First-principles data

[r2SCAN] SnSi3C2Ge2 in Pm, No. 6, neutral Vac_Si (site 5 of 6), 32-atom host supercell: density of states N(E) averaged over approximately E_F ± 0.4 eV = 0.190 states/eV per atom
[PET-OMAD-S (machine-learned potential)] (111)-oriented body-centered cubic vanadium surface, 12.0-Å-thick slab: specific surface energy = 2.77 J m-2 [experiment: V (bcc, Im-3m): mean surface energy = 2.5 J/m²]
[HSE06] GaHg2AgS2Se2 in Cm, No. 8: theoretical bandgap = 0.72 eV
[r2SCAN] MgMoN2 in P63/mmc, Se substituting for N, 1 in 16: theoretical occupied-unoccupied gap = 0.000 eV
[r2SCAN] Cd6SeTe5 in P3m1, No. 156, neutral Vac_Cd (site 4 of 6), 36-atom host supercell (remark: doubtful: the moment doesn't fit the electron count, so bands are partly filled on this k-mesh): net μ_spin per cell = 1.292 μ_B, maximum site-projected spin moment = 0.168 μ_B
[r2SCAN] Sr2V2O7 (strontium pyrovanadate) in P-1, No. 2, neutral Sr_i, 44-atom host supercell: net μ_spin per cell = 2 μ_B, maximum site-projected spin moment = 0.750 μ_B
[r2SCAN] AlPt3Y2Si4 in P-4m2, No. 115, Lu_Y, substituted fraction x = 1/8: lattice parameter along the a axis = 4.039 Å, c-axis lattice parameter = 10.48 Å, average of the 16 shortest interatomic distances from the doping site = 3.193 Å, volume change per atom = -0.362 %
[PBEsol] Ni4ZrHf in F-43m, No. 216, neutral Hf_Zr, relative to the pure elements, supercell of 24 atoms: energy of formation = -0.18 eV
[HSE06] Sn3Ca4GeN8 in R-3m, No. 166, neutral Vac_N (next to 3 Ca and 3 Sn), relative to the pure elements, supercell of 32 atoms (remark: doubtful: it includes the strain energy of another functional's geometry): energy of formation = 2.85 eV
[HSE06] CuCoLa2C in P4/mmm, No. 123, Pt_Cu, substituted fraction x = 1/6: density of states N(E) averaged over approximately E_F ± 0.4 eV = 0.420 states/eV per atom
[r2SCAN] Cu3AuBa2As4 in P-4m2, No. 115, neutral Au_Cu (4-fold site), 40-atom host supercell: average outward relaxation of the first-neighbor shell around the defect = 0.088 Å, maximum host-atom displacement = 0.093 Å
[PBEsol] Pd3Bi2S2 in I213, W substituting for Bi, 1 in 8: density of states N(E) averaged over approximately E_F ± 0.4 eV = 0.471 states/eV per atom
[HSE06] Ga4Ag6Ca in P-6m2, No. 187, Au_Ag (10-fold site), substituted fraction x = 1/18 (remark: doubtful: it includes the strain energy of another functional's geometry): substitution energy = -0.54 eV
[HSEsol] Sn2InMg7 in I4/mmm, No. 139, Bi_Sn, 25% Bi-doped: density of states N(E) averaged over approximately E_F ± 0.4 eV = 0.249 states/eV per atom
[r2SCAN] In2Mg in Cm, No. 8: E_f = -0.05 eV per atom
[PBEsol] K3NbSeTe3 in R3m, neutral K vacancy, 32-atom cell: theoretical widest band gap in the vicinity of the Fermi level = 1.030 eV, theoretical occupied-unoccupied gap = 0.000 eV